DFT results

Crystal; Symmetry; Theory; Remark; Result
tetragonal Al2GaYN4; P-42m; PBEsol; -; mean atomic volume 12.4 Å³ per atom
tetragonal Al2YLaO6; P4/mmm; PBE; doubtful; directionally averaged hole effective mass (harmonic mean) 0.832 mₑ